Computed values

| compound | space group | theory | mean atomic volume [Å3/atom] |
|---|---|---|---|
| AgMg2GeSe4 | I-42m | r²SCAN+rVV10 | 26 |
| CaY2ScCo | P4/mmm, no. 123 | DFT-r2SCAN | 29 |
| Ca2Ag2Al | C2/m | DFT-r2SCAN | 25 |
| Ba3Mn2NbO9 | C2/m, no. 12 | r²SCAN+U | 13 |